Simulation summary

Mg1 O5 Zn4 [Immm]
functional: r²SCAN
remark: doubtful
hole mass (harmonic mean over directions): 1.037 m_e

Hf4ZrTiS2Se10 [P1], +1% biaxial strain in the (001) plane
functional: r²SCAN+D3(BJ)
longest distance from Zr to its first shell of neighbours: 2.693 Å
strain normal to the (001) plane: -0.470 %

Co1 I1 O6 Rb1 [P312]
functional: r²SCAN
remark: doubtful: the run may have ended in a false, metastable or unconverged electronic or spin state
density of states within about 0.2 eV of the Fermi level: 0.458 states/eV per atom
spin polarisation near the Fermi level: -100 %

Al4 B1 Ga1 P6 [P3m1]
functional: PET-OMAD-S (machine-learned potential)
elastic constant C44: 40.76 GPa
Poisson's ratio (Hill average): 0.279
Vickers hardness (empirical estimate): 6.876 GPa
longitudinal speed of sound in a polycrystal: 7.362 km/s
transverse speed of sound in a polycrystal: 4.074 km/s
elastic Debye temperature: 507.5 K

cristobalite-type germanium dioxide [P41212]
functional: WC
theoretical smallest direct gap: 3.554 eV
experimental value: GeO2 (rutile, P42/mnm): band gap = 4.68 eV

Ag1 Ga2 Pd1 [P4/mmm]
functional: r²SCAN
theoretical band gap: 0.00 eV

Be3 Hg2 Se5 [R3m]
functional: SCAN+rVV10
remark: doubtful: it includes the strain energy of another functional's geometry
formation energy: -0.51 eV per atom

sodium aurate [C2/m]
functional: optPBE-vdW
volume: 13.9 Å³ per atom

As2 In3 Na1 Se2 [P-4m2]
functional: GGA-PBEsol
formation energy: -0.47 eV per atom

Cu2 Hg1 S2 Se1 Si1 Te1 [P1]
functional: optB88-vdW
theoretical smallest direct gap: 0.405 eV

Si1 Ta1 [Cmmm]
functional: LAK
density of states within about 0.2 eV of the Fermi level: 0.377 states/eV per atom
mean Fermi velocity: 8.872 10⁵ m/s

C8H6I4 [P-1]
functional: r²SCAN+D4
formation energy: -0.04 eV per atom